| Crystal | Case | Method | Remark | Initial-state ΔBE(O 1s) vs. the O mean in the defect-free film [eV] | Change in the atom's initial-state O 1s binding energy on introducing the defect [eV] |
|---|---|---|---|---|---|
| low-density a-InGaZnO4 (ρ = 5.53 g/cm³) | O atom (bonded to 1 In, 1 Ga and 1 Zn; 2.74 Å from the defect) at an O vacancy holding two H (charge +2; as one H on metal and a hydroxyl; the missing O was bonded to 1 Ga and 2 Zn; nearest metals Ga at 2.1 Å, Zn at 2.2 Å, Zn at 2.5 Å, Zn at 3.3 Å and Ga at 3.9 Å) | r2SCAN | not checked against measurements; a learned potential made the glass; without the cell's charged background, about 0.2 eV higher per unit of positive charge; with the core hole its sign may differ | 0.11 | 0.37 |